hydroxylated monoclinic HfO2(-111) surface (terminal OH 2.3 nm⁻², bridging OH 2.3 nm⁻²) after OH-to-F substitution of 3.1 nm⁻², recoil ejection of HfF from the surface, kick along the outward normal to the group HfF as a whole with ligands that it shared with its neighbours, which has 6 Hf-O and 1 F-Hf bonds to the surface and whose Hf lies 2.01 Å below the highest atom, 1.31 nm² cell at 0 K | r2SCAN | mean length of its Hf–O bonds with the surface prior to the kick 2.13 angstrom | length of the F-Hf bond anchoring it to the surface prior to recoil 2.07 angstrom | Hf–F distance inside the group before the recoil kick 2.54 angstrom | Q_Bader(group) before recoil 1.89 e | atoms-in-molecules (AIM) charge on the kicked Hf before the impulse 2.67 e | avg. Bader charge (bonded Hf neighbors, pre-kick) 2.66 e